MACE-MPA-0+D3(BJ) (machine-learned potential) run on rhombohedral Ti2Pt2GeSi in R3m finished: elastic constant C44 = 55.51 GPa
PET-OMAD-S+D3(BJ) (machine-learned potential) run on BiSbSTe2 in R3m finished: elastic constant C44 = 34.52 GPa, Poisson's ratio (Hill average) = 0.300
PET-MAD-S 1.6 (machine-learned potential) run on rhombohedral Pb6SnS7 in R-3m finished: elastic constant C44 = 42.11 GPa, Poisson's ratio (Hill average) = 0.289
PET-OMat-S (machine-learned potential) run on trigonal FePtNi in P3m1 finished: elastic constant C44 = 68.73 GPa, Poisson's ratio (Hill average) = 0.310, longitudinal speed of sound in a polycrystal = 4.840 km/s, transverse speed of sound in a polycrystal = 2.537 km/s, elastic Debye temperature = 359.0 K
MACE-MPA-0 (machine-learned potential) run on trigonal InAlBAs3 in P3m1 finished: elastic constant C44 = 22.41 GPa
Stillinger-Weber (force field) run on rhombohedral Zn5S2Se2Te in R3m finished: elastic constant C44 = 27.40 GPa
GFN1-xTB (tight binding) run on tetragonal ordered Ga0.5Al0.5P in P-4m2 finished: elastic constant C44 = 47.46 GPa, Poisson's ratio (Hill average) = 0.271, longitudinal speed of sound in a polycrystal = 6.299 km/s, transverse speed of sound in a polycrystal = 3.531 km/s, elastic Debye temperature = 418.1 K
PET-OMat-S (machine-learned potential) run on rhombohedral LaScH4 in R-3m finished: elastic constant C44 = 35.18 GPa
PBE+D3(BJ) run on rhombohedral BiSbSeTe2 in R3m finished: elastic constant C44 = 31.61 GPa, Poisson's ratio (Hill average) = 0.240
SevenNet-l3i5 (machine-learned potential) run on rhombohedral InAlO3 in R3c finished: elastic constant C44 = 83.18 GPa
MEAM (force field) run on tetragonal Co2Cu in I4/mmm finished: elastic constant C44 = 79.24 GPa, Poisson's ratio (Hill average) = 0.318, longitudinal speed of sound in a polycrystal = 5.643 km/s, transverse speed of sound in a polycrystal = 2.917 km/s, elastic Debye temperature = 431.6 K
MACE-MPA-0+D3(BJ) (machine-learned potential) run on tetragonal Ca2TiSnO6 in P4/mmm finished: elastic constant C44 = 84.83 GPa, highest zone-centre vibration of the computed cell = 832.8 cm⁻¹
MACE-MPA-0 (machine-learned potential) run on tetragonal LaSi2NbO8 in I-4m2 finished: elastic constant C44 = 43.69 GPa, Poisson's ratio (Hill average) = 0.349, longitudinal speed of sound in a polycrystal = 7.080 km/s, transverse speed of sound in a polycrystal = 3.413 km/s, elastic Debye temperature = 495.5 K
PET-OMat-S (machine-learned potential) run on trigonal YSc2N3 in P-3m1 finished: elastic constant C44 = 132.0 GPa
PET-MAD-S 1.6+D3(BJ) (machine-learned potential) run on InGa3Se3S in P3m1 finished: elastic constant C44 = 9.64 GPa
PET-OMAD-S (machine-learned potential) run on rhombohedral Mg12As6BiP in R-3m finished: elastic constant C44 = 30.27 GPa, highest zone-centre vibration of the computed cell = 345.4 cm⁻¹
PET-OMat-S (machine-learned potential) run on CoPt3Ni2 in P4/mmm finished: elastic constant C44 = 110.3 GPa, Poisson's ratio (Hill average) = 0.302, longitudinal speed of sound in a polycrystal = 4.457 km/s, transverse speed of sound in a polycrystal = 2.372 km/s, elastic Debye temperature = 332.5 K
PET-OMat-S (machine-learned potential) run on trigonal Cd4MgHg3S4Se4 in P3m1 finished: elastic constant C44 = 13.93 GPa, highest zone-centre vibration of the computed cell = 320.4 cm⁻¹, energy of mixing from CdMgSSe and CdHgSSe in the P3m1 structure = 1.771 meV/atom
PET-OMat-S (machine-learned potential) run on Ga5AlAs5Sb in P3m1 finished: elastic constant C44 = 29.44 GPa, Poisson's ratio (Hill average) = 0.246, Vickers hardness (empirical estimate) = 5.185 GPa
SevenNet-0 (machine-learned potential) run on hexagonal Au2AlSn in P-6m2 (remark: doubtful: it relaxed to a cell whose proportions differ from the given one's by over 8%) finished: elastic constant C44 = 11.65 GPa
SevenNet-l3i5 (machine-learned potential) run on CoCuAl3 in P3m1 finished: elastic constant C44 = 47.10 GPa
GGA-PBE run on In2CS in R3m finished: elastic constant C44 = 19.74 GPa
PET-OMat-S (machine-learned potential) run on AuNiSb2 in P-3m1 finished: elastic constant C44 = 24.96 GPa, Poisson's ratio (Hill average) = 0.355, longitudinal speed of sound in a polycrystal = 3.646 km/s, transverse speed of sound in a polycrystal = 1.727 km/s, elastic Debye temperature = 210.0 K
MACE-MPA-0 (machine-learned potential) run on Cd5Zn2S7 in R3m finished: elastic constant C44 = 14.04 GPa, Poisson's ratio (Hill average) = 0.354